Within vdW-DF2, an atomically thin sheet of CrIBr2 is found to have a largest local magnetic moment (spin contribution) of 2.896 μB.
Cd_Al in a sheet of AlS (aluminum monosulfide) (on 1 of 18 sublattice sites) was studied in DFT-r2SCAN, where its largest local magnetic moment (spin contribution) equals 0.106 μB.
VP2O7 (P21) was studied in DFT-r2SCAN, where its largest local magnetic moment (spin contribution) equals 0.810 μB.
Within HSE03, an atomically thin sheet of monoclinic AgP2VSe6 (No. 5) (2L) is found to have a largest local magnetic moment (spin contribution) of 1.966 μB.
Ni_Co (site 6 of 7) in trigonal Ir-Co compound Ir3Co7 (No. 156) (x_Ni = 14.3%) was studied in DFT-PBEsol, where its largest local magnetic moment (spin contribution) equals 1.679 μB.
The (100) surface of KCuMnS2 (I-4m2) (5.8 Å film) was studied in DFT-PBEsol, where its largest local magnetic moment (spin contribution) equals 3.725 μB.
Within DFT-PBEsol, Ca3CoTiO6 (R-3c) is found to have a largest local magnetic moment (spin contribution) of 2.458 μB.
Within DFT-PBE, MgNiO2 (R-3m) is found to have a largest local magnetic moment (spin contribution) of 1.551 μB.
Within DFT-PBEsol, the (100) surface of CuSnO2 (I4mm) (5.8 Å film) is found to have a largest local magnetic moment (spin contribution) of 0.000 μB.
Within DFT-PBE, Ti_Bi in tetragonal Bi2O2Se (bismuth oxyselenide) (No. 139) (on 1 of 10 sublattice sites) is found to have a largest local magnetic moment (spin contribution) of 0.603 μB.
orthorhombic TiZr2NbO8 (titanium zirconium niobium oxide) (No. 47) was studied in DFT-PBE (remark: doubtful: the run may have ended in a false, metastable or unconverged electronic or spin state), where its largest local magnetic moment (spin contribution) equals 0.000 μB.
Within DFT-PBEsol, rhombohedral NiO (nickel oxide) (No. 166) is found to have a largest local magnetic moment (spin contribution) of 1.261 μB. In experiments on it, the ordered moment is 2 μB (rhombohedral, for Ni, neutron diffraction).